Simulation summary

| Formula | Symmetry | Case | Functional | Remark | Result | observed |
|---|---|---|---|---|---|---|
| orthorhombic N2 Ti1 V1 | Pmm2 | biaxial ε∥ = +1%, (010) plane | LAK | - | near-Fermi-level density of states (DOS, window half-width ≈ 0.2 eV) 0.788 states/eV per atom; mean magnitude of the group velocity on the Fermi surface 2.031 10⁵ m/s; strain energy Es 3.772 meV atom⁻¹; mean biaxial stress (tension positive) 6.742 GPa | - |
| TiAl3-type TaPd3 | - | - | WC | - | near-Fermi-level density of states (DOS, window half-width ≈ 0.2 eV) 0.356 states/eV per atom; mean magnitude of the group velocity on the Fermi surface 5.336 10⁵ m/s | - |
| monoclinic As2 Mn3 P2 W1 | Pm | biaxial ε∥ = +1.2%, (001) plane | GGA-PBEsol | - | near-Fermi-level density of states (DOS, window half-width ≈ 0.2 eV) 0.500 states/eV per atom; spin polarization P close to the Fermi level -23.85 %; largest local magnetic moment (spin contribution) 1.990 μB; strain energy Es 3.173 meV atom⁻¹; mean biaxial stress (tension positive) 3.218 GPa | - |
| tetragonal Nb1 O6 Sr2 Zr1 | P4/mmm | initial symmetry P4mm | r²SCAN | - | near-Fermi-level density of states (DOS, window half-width ≈ 0.2 eV) 0.228 states/eV per atom; ΔE relative to P4/mmm -0.02 meV atom⁻¹ | - |
| B2 WMo | Pm-3m | -0.75% biaxial strain in the (001) plane | GGA-PBE | - | near-Fermi-level density of states (DOS, window half-width ≈ 0.2 eV) 0.523 states/eV per atom; strain energy Es 3.447 meV atom⁻¹; mean biaxial stress (tension positive) -4.109 GPa | - |
| WRuCuAl | Pmmm | at 7.5 GPa | WC | - | near-Fermi-level density of states (DOS, window half-width ≈ 0.2 eV) 0.460 states/eV per atom; mean magnitude of the group velocity on the Fermi surface 5.225 10⁵ m/s | - |
| TiHfCN | R-3m | - | GGA-PBE | - | near-Fermi-level density of states (DOS, window half-width ≈ 0.2 eV) 0.311 states/eV per atom | - |
| tetragonal Ni1 Pd2 Pt1 Si4 | P4mm | biaxial ε∥ = -3.6%, (001) plane | r²SCAN | doubtful: the k-mesh, or the interpolation on it, may be too coarse | near-Fermi-level density of states (DOS, window half-width ≈ 0.2 eV) 0.266 states/eV per atom | - |
| tetragonal Mo1 W7 | P-4m2 | uniaxial strain ∥ [110]: +3%, transverse dimensions constant | TPSS | - | near-Fermi-level density of states (DOS, window half-width ≈ 0.2 eV) 0.354 states/eV per atom | - |
| PdNi3 | P4/mmm | - | AM05 | - | near-Fermi-level density of states (DOS, window half-width ≈ 0.2 eV) 1.817 states/eV per atom; spin polarization P close to the Fermi level -78.37 %; largest local magnetic moment (spin contribution) 0.709 μB | - |
| tetragonal Ge1 Ni1 Pd1 Si1 | P4mm | - | GGA-PBE | - | near-Fermi-level density of states (DOS, window half-width ≈ 0.2 eV) 0.313 states/eV per atom; mean magnitude of the group velocity on the Fermi surface 6.360 10⁵ m/s | - |
| hexagonal Co1 Pd1 | P-6m2 | keeping the CoCu lattice | GGA-PBE | - | near-Fermi-level density of states (DOS, window half-width ≈ 0.2 eV) 0.877 states/eV per atom; mean magnitude of the group velocity on the Fermi surface 3.965 10⁵ m/s; spin polarization P close to the Fermi level -64.87 %; largest local magnetic moment (spin contribution) 1.889 μB; intraband plasma frequency ωp (isotropic average) 7.034 eV; basal-plane Drude plasma energy ħω_p 7.270 eV | unstrained Co1 Pd1 (phase not stated): ordered moment = 2 μB (for Co, neutron diffraction) |
| cubic In1 Li2 Lu1 | Fm-3m | - | PBEsol+D3(BJ) | - | near-Fermi-level density of states (DOS, window half-width ≈ 0.2 eV) 0.184 states/eV per atom; mean magnitude of the group velocity on the Fermi surface 3.900 10⁵ m/s | - |
| PtPdNi2Ge4 | Pm | +1% biaxial strain in the (001) plane | TPSS | doubtful: the average over energy may be far from the value at the Fermi level itself, and can even change the other way | near-Fermi-level density of states (DOS, window half-width ≈ 0.2 eV) 0.292 states/eV per atom | - |
| PbCaFeBiO6 | F-43m | - | GGA-PBEsol | doubtful | near-Fermi-level density of states (DOS, window half-width ≈ 0.2 eV) 0.278 states/eV per atom; spin polarization P close to the Fermi level -81.45 % | - |
| cubic Au8 S1 | F-43m | pressurized to 2 GPa | GGA-PBEsol | - | near-Fermi-level density of states (DOS, window half-width ≈ 0.2 eV) 0.137 states/eV per atom | - |